| Formula | Space group | Case | Functional | Result |
|---|---|---|---|---|
| orthorhombic VPt2Pd6 | Fmmm | neutral Pt-site vacancy, 27-atom supercell | DFT (PBEsol) | mean density of states in a window of roughly ±0.4 eV centred on E_F 0.969 states/eV per atom |
| orthorhombic Y3SnTe2 | Immm | I atom occupying a Te lattice site, 10% I doping | HSE06 hybrid DFT | mean density of states in a window of roughly ±0.4 eV centred on E_F 0.321 states/eV per atom |
| monoclinic Cu3Ag4AuAl | Cm | - | DFT (PBEsol) | mean density of states in a window of roughly ±0.4 eV centred on E_F 0.301 states/eV per atom; enthalpy of mixing ΔH_mix from the Cm end members Ag4Au4Al and Cu4Ag4Al -5.444 meV/atom |
| 1T-platinum(IV) selenide | P-3m1 | Bi atom occupying a Pt lattice site, on 1 of 9 sublattice sites | r2SCAN+D3(BJ) | mean density of states in a window of roughly ±0.4 eV centred on E_F 0.174 states/eV per atom |